DFT results

According to DFT-HSE06, Ca2CdAsSb [Cmc21] has a calculated smallest direct gap of 1.347 eV. According to DFT-r2SCAN, AlBaGaSe4 [Ama2] has a static permittivity of 8.6. At the DFT-HSE06 level, Ge5Pb3 [Amm2] (under biaxial strain of +0.75% in the (010) plane) shows a density of states within about 0.2 eV of the Fermi level of 0.131 states/eV per atom, an energy relative to the unstrained cell of 0.750 meV/atom and a mean in-plane stress, positive in tension of 0.538 GPa. According to PBEsol+DMFT, LiRhTe2 [P-3m1] has a largest lasting moment of a d shell in the paramagnet of 0.041 μB, a largest instantaneous moment of a d shell of 1.134 μB and a mass enhancement of the quasiparticles of 1.047. At the AM05 level, Fe2HfMn2Si4Zr [C222] shows a density of states within about 0.4 eV of the Fermi level of 0.692 states/eV per atom, a spin polarisation near the Fermi level of -27.98 % and a largest spin moment on one atom of 2.265 μB. According to DFT-r2SCAN, Sr2PtCu [R3m] (on the lattice of Sr2NiCu) (remark: without LO-TO splitting) has a top optical phonon of 243 cm-1. At the r²SCAN+D3(BJ) level, Pt2Se5TeTi [Cm] (at a pressure of 1.5 GPa) shows a longest distance from Te to its first shell of neighbours of 2.875 Å and a change in volume of -4.035 %. According to DFT-PBEsol, LiSn2Br5 [P1] has a lowest optical phonon at the zone centre (negative if imaginary) of 32.73 cm⁻¹, a mean electronic relative permittivity of 5.383 and a long-wavelength refractive index (mean over directions) of 2.320. At the vdW-DF2 level, CdNScY2 [P4/mmm] shows a volume of 22.0 Å³/atom. At the DFT (LDA) level, Ge3S4Si [Cm] shows an energy of formation of -0.35 eV/atom. According to DFT-HSE06, BaILuO6 [P312] (under biaxial strain of +2% in the (0001) plane) has a calculated band gap of 4.08 eV. According to DFT-PBEsol, Al4CdO7 [C2/c] has a mean electronic relative permittivity of 3.086 and a long-wavelength refractive index (mean over directions) of 1.757. At the evGW@r²SCAN level, Ba2FInO3 [P4/nmm] (under biaxial strain of +1% in the (001) plane) shows a calculated smallest direct gap of 5.011 eV. According to MS1, AlMg2NO2 [Cmc21] has a mean electron mass of 0.32 m_e. At the DFT-PBEsol level, CaFH3K2 [Immm] shows a static permittivity of 16.3. According to DFT-r2SCAN, LaLiSTe [R-3m] (remark: without LO-TO splitting) has a top optical phonon of 312 cm-1. At the DFT-PBEsol level, CdHg2Se5Zn2 [I-4m2] (under biaxial strain of +1% in the (001) plane) shows a volume of 26.1 Å³/atom. At the DFT-HSE06 level, MgRhSc [I4mm] shows a lowest optical phonon at the zone centre (negative if imaginary) of 183.0 cm⁻¹. According to DFT-r2SCAN, Ag2InSScSe3 [P1] has a density of 4.974 g/cm³, a mean distance to the nearest neighbour of 2.525 Å, a lattice constant a of 6.029 Å, a lattice constant b of 6.034 Å, a lattice constant c of 7.284 Å and a mean distance from the Ag site to its 4 nearest neighbours of 2.640 Å. According to DFT-r2SCAN, STeTl [P1] (under biaxial strain of +2.25% in the (001) plane) has a calculated band gap of 1.18 eV. At the DFT-PBEsol level, vanadium disilicide [Fddd] (-1.5% biaxial strain in (100), no Poisson relaxation) shows a lowest optical phonon at the zone centre (negative if imaginary) of 204.0 cm⁻¹. At the PET-OMAD-S (machine-learned potential) level, Mg3STe3Zn [R3m] shows a shear modulus (Hill average) of 14.74 GPa, a Young's modulus (Hill average) of 39.59 GPa, an elastic constant C11 of 65.84 GPa, an elastic constant C12 of 34.95 GPa, an elastic constant C13 of 27.35 GPa and an elastic constant C33 of 67.24 GPa. According to DFT-r2SCAN, CuNb2Sb3 [P-4m2] has a bulk modulus of 128 GPa. At the DFT-PBEsol level, AuMgCuZn [F-43m] shows a resistivity times mean free path, ρλ (mean over directions) of 8.446 10⁻¹⁶ Ω m². At the DFT-r2SCAN level, GaIn5Sb6 [P-4m2] shows a volume of 34.2 Å³/atom. At the DFT-r2SCAN level, InLaSi2 [P-3m1] (under biaxial strain of -3% in the (11-20) plane) shows a lowest optical phonon at the zone centre (negative if imaginary) of 62.66 cm⁻¹. According to SevenNet-l3i5 (machine-learned potential), AuNiYZn [R3m] (under biaxial strain of +2.25% in the (0001) plane) (remark: without LO-TO splitting) has a top optical phonon of 169 cm-1. According to PET-OMat-S (machine-learned potential), CaCdK2P2 [P-4m2] has an elastic constant C44 of 11.74 GPa, a Poisson's ratio (Hill average) of 0.251, a longitudinal speed of sound in a polycrystal of 4.140 km/s, a transverse speed of sound in a polycrystal of 2.388 km/s and an elastic Debye temperature of 258.8 K. According to DFT-HSE06, F2Fe2OSe2Sr2 [I4/mmm] (at a pressure of 8 GPa) has a largest spin moment on one atom of 3.471 μB. At the DFT-PBEsol level, Hf2SSeSi2 [P4mm] shows an energy of formation of -1.16 eV/atom. At the r²SCAN+SOC level, NbPd8Pt2Ta [C2/m] shows a density of states within about 0.4 eV of the Fermi level of 0.602 states/eV per atom. At the DFT-PBEsol level, B2C2Sr [I4/mcm] shows a lowest optical phonon at the zone centre (negative if imaginary) of 143.5 cm⁻¹, a mean lattice thermal conductivity at 300 K of 31.52 W/(m K), a lattice thermal conductivity across the c axis at 300 K of 41.29 W/(m K), a lattice thermal conductivity along the c axis at 300 K of 11.97 W/(m K) and a mean lattice thermal conductivity at 300 K with a single isotope of each element of 34.43 W/(m K).